Calculated properties

| compound | space group | case | functional | surface formation energy [J/m²] |
|---|---|---|---|---|
| RhSbTe | P213 | (201) surface | r2SCAN+rVV10 | 1.34 |
| SnGe7Te8(01-15) surface | R3m, rhombohedral | another cut | r2SCAN+rVV10 | 0.37 |
| Zr3P | P42/n | (101) surface | r2SCAN | 1.88 |
| CaPtSi(111) surface | P213, cubic | - | r2SCAN | 1.33 |
| Pd13Al2(201) surface | C2/m, monoclinic | - | PBEsol | 1.65 |
| Ti3Mo3B4(111) surface | Amm2, orthorhombic | - | r2SCAN | 3.35 |
| Ba2SrSeO6 | Fm-3m | (110) surface | r2SCAN | 0.94 |
| orthorhombic perovskite YScO3(021) surface | - | - | r2SCAN | 1.63 |